Simulation summary

formula & symmetry & theory & result \\
\hline
La$_{2}$PdGa$_{4}$Al$_{3}$ & P$\bar{4}$m2 & r2SCAN meta-GGA & Im ε$_{inter}$ at ħω = 0.5 eV 82; Im ε$_{inter}$ at ħω = 0.75 eV 55; Im ε$_{inter}$ at ħω = 1 eV 40; Im ε$_{inter}$ at ħω = 1.25 eV 36; Im ε$_{inter}$ at ħω = 1.5 eV 34; Im ε$_{inter}$ at ħω = 2 eV 29 \\
MgZr$_{4}$Au$_{5}$ & P4/mmm & r2SCAN meta-GGA & optical absorption per unit volume of a small spherical particle in water between 400 and 700 nm 25 μm²/μm³; optical absorption per unit volume of a small spherical particle in water between 700 and 1350 nm 5.0 μm²/μm³ \\